Calculated properties

NaYbS2 (R-3m, #166)
functional: r2SCAN meta-GGA
slope of ln(magnetic moment) vs. ln(volume): -0.08
modulus of hydrostatic compression: 47.0 GPa

Ta2VRu3 (Pmma, #51)
functional: r2SCAN meta-GGA
site-resolved magnetic moment (V): 0.13 Bohr magnetons

As2Te2S (P-1)
functional: r²SCAN+rVV10
E_form: -0.01 eV per atom

TiNb3Ir4 (P4/mmm, #123)
functional: r2SCAN meta-GGA
bare conduction-electron plasma energy Ep: 5.92 eV
minimum principal-axis bare plasma energy ħω_p,min: 4.68 eV
lowest plasmon frequency: 13.26 eV
solar absorptivity of the opaque material: 39 %
visible light transmittance of a 10 nm film: 13 %
width of the hyperbolic region: 0.00 eV

ZrTiIn2 (P4/mmm, #123)
functional: r2SCAN meta-GGA
net magnetic moment μ: 0.25 μB per atom

Ca2C3 (Fdd2)
functional: r2SCAN meta-GGA
hole effective mass along the c axis: 0.89 m_0
mh* along a: 8.8 m_0
hole effective mass along the b axis: 25 m_0

turquoise (CuAl6(PO4)4(OH)8·4H2O)
functional: r2SCAN meta-GGA
G: 61.2 GPa
Young's modulus of elasticity: 148 GPa
negative ratio of transverse to axial strain: 0.21
ρ: 2.95 g/cc
modulus of hydrostatic compression: 81.5 GPa
universal elastic anisotropy index: 0.48
observed: density = 2.7 g/cm³ (turquoise, specific gravity of mineral)

La2MnZnC (P4/mmm, #123)
functional: r2SCAN meta-GGA
stiffness matrix element C11: 156 GPa
stiffness matrix element C12: 24.7 GPa
stiffness matrix element C13: 28.6 GPa
stiffness matrix element C33: 154 GPa
stiffness matrix element C44: 37.3 GPa
stiffness matrix element C66: 21.8 GPa

SrAu (Pnma)
functional: r2SCAN meta-GGA
DOS(EF): 0.48 per eV per atom

Ti3RhAl2C (Fd-3m, #227)
functional: r2SCAN meta-GGA
3d-projected electron count per Ti site in the occupied bands: 2.8
centre of gravity of the occupied Ti 3d states with respect to the Fermi energy: -1.86 eV
4d-projected electron count per Rh site in the occupied bands: 8.4
centre of gravity of the occupied Rh 4d states with respect to the Fermi energy: -3.11 eV
3p-projected electron count per Al site in the occupied bands: 2.4
centre of gravity of the occupied Al 3p states with respect to the Fermi energy: -3.03 eV

RbPbBr2Cl (I4/mcm, #140)
functional: r²SCAN with spin–orbit coupling
energy separation of the spin-split valence bands: 0.00 meV
coefficient α of the SOC-induced valence-band spin splitting: 0.00 eV Å
spin-splitting energy ΔE (CB): 0.00 meV
SOC-induced spin-splitting parameter α (conduction band): 0.00 eV Å

Ti3Nb3Au2 (R32, #155)
functional: r2SCAN meta-GGA
CIE L*: 85
CIE a*: 2
color parameter b*: 2
C*ab: 3